At the r2SCAN meta-GGA level, monoclinic (P21/c) ZrO2 with Gd on 18.8% of the cation sites and compensating vacancies on 4.69% of the O sites (stress-free, one quasi-random Zr26Gd6O61 cell) (remark: not checked against measurements; the polar phase is strongly distorted; a more distorted form of the stress-free polar phase is lower) shows an energy difference from the polar Pca2_1 phase, E − E(Pca2_1) of -21.4 meV per formula unit.
At the r2SCAN+rVV10 level, t-phase (P42/nmc) HfO2 with Gd and Si dopants on 6.25% and 3.12% of the cation sites and compensating vacancies on 1.56% of the O sublattice (cell and ions relaxed to zero stress, single Hf29Gd2SiO63 SQS cell) (remark: this method missed its lab check; the tetragonal cell is distorted, and is tetragonal only on average) shows an energy difference from the polar Pca2_1 phase, E − E(Pca2_1) of -10.0 meV per formula unit.
According to DFT (PBEsol), monoclinic (P21/c) HfO2 with La on 3.12% of the cation sites, Al on 3.12% of the cation sites and compensating vacancies on 1.56% of the O sites (stress-free, one quasi-random Hf30LaAlO63 cell) (remark: not checked against measurements) has an energy difference from the polar Pca2_1 phase, E − E(Pca2_1) of -42.3 meV per formula unit.
At the r2SCAN+rVV10 level, antipolar orthorhombic (Pbca) Hf0.5Zr0.5O2 with C on 6.25% of the cation sites (stress-free, one quasi-random Hf15Zr15C2O64 cell) (remark: not checked against measurements) shows an energy difference from the polar Pca2_1 phase, E − E(Pca2_1) of -8.9 meV per formula unit.
At the r2SCAN meta-GGA level, t-phase (P42/nmc) HfO2 with Al and Sc dopants on 3.12% and 3.12% of the cation sites and compensating vacancies on 1.56% of the O sublattice (cell and ions relaxed to zero stress, single Hf30AlScO63 SQS cell) (remark: the same calculation in r2SCAN+rVV10 missed its lab check; the tetragonal cell is distorted, and is tetragonal only on average) shows an energy difference from the polar Pca2_1 phase, E − E(Pca2_1) of 27.3 meV per formula unit.
According to r2SCAN+rVV10, HfO2:Y,Ce (P21/c monoclinic), Y on 6.25% and Ce on 3.12% of cation sites, compensating vacancies on 1.56% of O sites (cell and ions relaxed to zero stress, single Hf29Y2CeO63 SQS cell) (remark: not checked against measurements) has an energy difference from the polar Pca2_1 phase, E − E(Pca2_1) of -24.0 meV per formula unit.
According to HSE06 on r2SCAN+rVV10 geometries, antipolar orthorhombic (Pbca) Hf0.5Zr0.5O2 with Ca on 9.38% of the cation sites and compensating vacancies on 4.69% of the O sites (stress-free, one quasi-random Zr15Hf14Ca3O61 cell) (remark: not checked against measurements; a more distorted form of the stress-free polar phase is lower) has an energy difference from the polar Pca2_1 phase, E − E(Pca2_1) of -35.8 meV per formula unit.
According to DFT-LDA, Ce:ZrO2, tetragonal P42/nmc, 12.5% cation-site substitution, dopants ordered into adjacent cation planes in turn perpendicular to the polar-phase b axis (Zr28Ce4O64 cell at its equilibrium lattice parameters) (remark: the same calculation in r2SCAN+rVV10 missed its lab check) has an energy difference from the polar Pca2_1 phase, E − E(Pca2_1) of -14.7 meV per formula unit.
According to r2SCAN meta-GGA, P21/c monoclinic Hf0.5Zr0.5O2 with cation-site Nb (6.25%) and anion-site N (3.12%) (cell and ions relaxed to zero stress, single Hf15Zr15Nb2O62N2 SQS cell) (remark: not checked against measurements) has an energy difference from the polar Pca2_1 phase, E − E(Pca2_1) of -62.0 meV per formula unit.
At the DFT-LDA level, monoclinic (P21/c) Hf0.5Zr0.5O2 with Y on 6.25% of the cation sites, Ti on 3.12% of the cation sites and compensating vacancies on 1.56% of the O sites (stress-free, one quasi-random Zr15Hf14Y2TiO63 cell) (remark: not checked against measurements) shows an energy difference from the polar Pca2_1 phase, E − E(Pca2_1) of -38.2 meV per formula unit.
According to r2SCAN meta-GGA, centrosymmetric orthorhombic (Pbcn) Hf0.5Zr0.5O2 with Sc dopants on 12.5% and Ta dopants on 12.5% of the metal sites (cell and ions relaxed to zero stress, single Hf12Zr12Sc4Ta4O64 SQS cell) (remark: not checked against measurements) has an energy difference from the polar Pca2_1 phase, E − E(Pca2_1) of 10.6 meV per formula unit.
At the HSE06 on r2SCAN+rVV10 geometries level, t-phase (P42/nmc) Hf0.5Zr0.5O2 with La and Al dopants on 3.12% and 3.12% of the cation sites and compensating vacancies on 1.56% of the O sublattice (cell and ions relaxed to zero stress, single Hf15Zr15LaAlO63 SQS cell) (remark: the same calculation in r2SCAN+rVV10 missed its lab check; the tetragonal cell is distorted, and is tetragonal only on average) shows an energy difference from the polar Pca2_1 phase, E − E(Pca2_1) of 0.2 meV per formula unit.
According to r2SCAN meta-GGA, Ta-doped t-ZrO2 (P42/nmc) with 12.5% of cation sites substituted and 3.12% of cation sites vacant for charge compensation (cell and ions relaxed to zero stress, single Zr27Ta4O64 SQS cell) (remark: the same calculation in r2SCAN+rVV10 missed its lab check) has an energy difference from the polar Pca2_1 phase, E − E(Pca2_1) of 20.8 meV per formula unit.
According to r2SCAN+rVV10, centrosymmetric orthorhombic (Pbcn) HfO2 with Sc dopants on 12.5% and Ta dopants on 12.5% of the metal sites (cell and ions relaxed to zero stress, single Hf24Sc4Ta4O64 SQS cell) (remark: not checked against measurements) has an energy difference from the polar Pca2_1 phase, E − E(Pca2_1) of 36.7 meV per formula unit.
At the DFT-LDA level, tetragonal P42/nmc Hf0.5Zr0.5O2 with Nd substituting 12.5% of the cation sites and charge-compensating vacancies on 3.12% of the O sites (cell and ions relaxed to zero stress, single Hf14Zr14Nd4O62 SQS cell) (remark: the same calculation in r2SCAN+rVV10 missed its lab check) shows an energy difference from the polar Pca2_1 phase, E − E(Pca2_1) of -35.9 meV per formula unit.
According to HSE06 on r2SCAN+rVV10 geometries, antipolar Pbca Hf0.5Zr0.5O2 co-doped with 6.25% Gd and 3.12% Ge on the cation sublattice and charge-compensated by 1.56% vacancies on the O sublattice (cell and ions relaxed to zero stress, single Zr15Hf14Gd2GeO63 SQS cell) (remark: not checked against measurements) has an energy difference from the polar Pca2_1 phase, E − E(Pca2_1) of -1.5 meV per formula unit.
According to r2SCAN meta-GGA, monoclinic (P21/c) ZrO2 with La on 12.5% of the cation sites and compensating vacancies on 3.12% of the O sites, with the dopants clustered on neighbouring sites (Zr28La4O62 cell at its equilibrium lattice parameters) (remark: not checked against measurements; the polar phase is strongly distorted; a more distorted form of the stress-free monoclinic phase is lower) has an energy difference from the polar Pca2_1 phase, E − E(Pca2_1) of -15.2 meV per formula unit.
At the r2SCAN+rVV10 level, Ce-substituted Pbca Hf0.5Zr0.5O2 (antipolar orthorhombic), Ce/(all cations) = 12.5% (cell and ions relaxed to zero stress, single Hf14Zr14Ce4O64 SQS cell) (remark: not checked against measurements) shows an energy difference from the polar Pca2_1 phase, E − E(Pca2_1) of -7.0 meV per formula unit.
According to r2SCAN meta-GGA, monoclinic (P21/c) Hf0.5Zr0.5O2 with Si on 3.12% of the cation sites and uncompensated vacancies on 1.56% of the O sites (stress-free, one quasi-random Zr16Hf15SiO63 cell) (remark: not checked against measurements) has an energy difference from the polar Pca2_1 phase, E − E(Pca2_1) of -39.7 meV per formula unit.
According to r2SCAN+rVV10, antipolar Pbca Hf0.5Zr0.5O2 co-doped with 6.25% Gd and 6.25% Ga on the cation sublattice and charge-compensated by 3.12% vacancies on the O sublattice (cell and ions relaxed to zero stress, single Hf14Zr14Gd2Ga2O62 SQS cell) (remark: not checked against measurements) has an energy difference from the polar Pca2_1 phase, E − E(Pca2_1) of -0.6 meV per formula unit.
At the r2SCAN+rVV10 level, tetragonal (P42/nmc) ZrO2 with Y on 3.12% of the cation sites and Nb on 3.12% of the cation sites (stress-free, one quasi-random Zr30YNbO64 cell) (remark: this method missed its lab check) shows an energy difference from the polar Pca2_1 phase, E − E(Pca2_1) of 20.0 meV per formula unit.
According to r2SCAN+rVV10, Hf0.5Zr0.5O2 with the monoclinic P21/c structure, Mg acceptors on 9.38% of the cation sublattice, O-site vacancies (4.69%) providing charge compensation (cell and ions relaxed to zero stress, single Zr15Hf14Mg3O61 SQS cell) (remark: not checked against measurements) has an energy difference from the polar Pca2_1 phase, E − E(Pca2_1) of -34.2 meV per formula unit.
According to DFT (PBEsol), charge-compensated Zn-doped HfO2, space group Pbcn (No. 60), 9.38% cation-site doping, 4.69% of O sites vacant (cell and ions relaxed to zero stress, single Hf29Zn3O61 SQS cell) (remark: not checked against measurements) has an energy difference from the polar Pca2_1 phase, E − E(Pca2_1) of 111.7 meV per formula unit.
At the HSE06 on r2SCAN+rVV10 geometries level, centrosymmetric orthorhombic (Pbcn) Hf0.5Zr0.5O2 with Y dopants on 12.5% and Ta dopants on 12.5% of the metal sites (cell and ions relaxed to zero stress, single Hf12Zr12Y4Ta4O64 SQS cell) (remark: not checked against measurements) shows an energy difference from the polar Pca2_1 phase, E − E(Pca2_1) of -2.6 meV per formula unit.